DFT results

We ran r2SCAN on V3Cr3B8 (Pmm2, no. 25) and found that its single-crystal elastic constant C44 is 241 GPa, its single-crystal elastic constant C55 is 254 GPa and its single-crystal elastic constant C66 is 274 GPa. When WCr3Ir4 (I4/mmm, no. 139) is calculated with r2SCAN, the single-crystal elastic constant C11 is 354 GPa, the single-crystal elastic constant C12 is 149 GPa, the single-crystal elastic constant C13 is 189 GPa, the single-crystal elastic constant C33 is 411 GPa, the single-crystal elastic constant C44 is 195 GPa and the single-crystal elastic constant C66 is 198 GPa.